{"compound": "CrSb₂Ti", "system": "(101̄0) thin film, thickness ≈ 14 Å", "method": "DFT-LDA", "density of states within about 0.2 eV of the Fermi level [states/eV per atom]": 0.642, "spin polarisation near the Fermi level [%]": 9.63, "largest spin moment on one atom [μB]": 2.743}